Compound	System	Functional	Remark	Result
a-InGaZnO4 obtained at a quenching rate of 270 K ps⁻¹	O atom (bonded to 2 In, 1 Ga and 1 Zn; 2.87 Å from the defect) at an O vacancy holding one H (charge +1; as H on metal; the missing O was bonded to 2 In and 2 Zn; nearest metals In at 1.9 Å, In at 2.4 Å, Zn at 2.8 Å, Zn at 2.8 Å and Zn at 3.0 Å)	LAK on r2SCAN geometries	such values missed their lab check; a learned potential made the glass	nuclear quadrupole coupling constant C_Q of ¹⁷O -3.14 MHz
amorphous In-Ga-Zn oxide (In:Ga:Zn = 5:1:3)	O atom (bonded to 1 In, 1 Ga and 1 Zn; to 2 In, 1 Ga and 1 Zn without the defect; 3.17 Å from the defect) at interstitial H (charge -1; as a hydroxyl; nearest metals Ga at 2.4 Å, Ga at 2.6 Å, Zn at 2.6 Å, In at 2.7 Å and In at 2.8 Å)	r2SCAN meta-GGA	such values missed their lab check; a learned potential made the glass; it may ionize in a larger cell; metals trap two of the electrons, and in HSE06 such forms are almost never as stable as charge +1; includes a lasting rearrangement of the glass	nuclear quadrupole coupling constant C_Q of ¹⁷O 5.52 MHz; asymmetry parameter of the nuclear quadrupole interaction 0.55